DFT results

Crystal  Space group  System  Theory  Remark  Result
rhombohedral Al2PSb  #160  +1% biaxial strain in the (0001) plane, other dimensions held  DFT (PBE)  -  mean distance to the closest neighbouring atom 2.481 angstrom; shortest center-to-vertex distance in the Al coordination polyhedron 2.397 angstrom; longest Al–neighbour distance in the first coordination sphere 2.688 angstrom
tetragonal Zr2HfC3  #139  -  DFT (PBE)  -  formation enthalpy -0.95 eV per atom
RhAuGe2  Pmn21  -  PET-OMAD-S (machine-learned potential)  without LO-TO splitting  highest-frequency Γ mode without LO–TO splitting 245 1/cm
orthorhombic Tl2ClI  #38  -3% uniaxial strain along [100]  DFT (PBEsol)  -  lattice constant a 4.756 angstrom; lattice constant b 4.603 angstrom; c-axis length 12.32 angstrom; mass density 7.035 g/cm^3; mean distance to the closest neighbouring atom 3.076 angstrom; shortest center-to-vertex distance in the Cl coordination polyhedron 2.919 angstrom
monoclinic Ti3NbSi3Ge  #6  -  PET-OMat-S (machine-learned potential)  -  formation enthalpy -0.46 eV per atom
GeWO5  Amm2  -  DFT (PBEsol)  -  volume 12.4 A^3/atom
SiGe3O8  Immm  -1% biaxial strain in the (001) plane  rigid-ion Morse (force field)  -  volume 9.0 A^3/atom
monoclinic CrVP8  #5  -  DFT (PBEsol)  -  DOS near E_F (about ±0.2 eV) 0.304 states/eV per atom